At the MACE-MPA-0 (machine-learned potential) level, tetragonal Rb₂K₂OBr₂ [No. 139] (remark: without LO-TO splitting) shows a top zone-centre optical mode of 276 cm⁻¹.
At the vdW-DF2 level, trigonal ZrP₂O₆F₂ [No. 164] (remark: doubtful: it relaxed to a cell whose proportions differ from the given one's by over 8%; without LO-TO splitting) shows a top zone-centre optical mode of 1059 cm⁻¹.